Calculated properties

r²SCAN gives GdNi3PdIn in R3m (remark: doubtful: the cell and its end members may not have kept one structure) a formation energy referenced to the F-43m phases of GdNi$_4$In and GdPd$_4$In of 7.189 meV atom⁻¹. SevenNet-0 (machine-learned potential) predicts that GdNi$_2$Pd$_2$In in Imm2 (remark: doubtful: the cell and its end members may not have kept one structure) has a formation energy referenced to the F-43m phases of GdNi$_4$In and GdPd$_4$In of 7.540 meV atom⁻¹.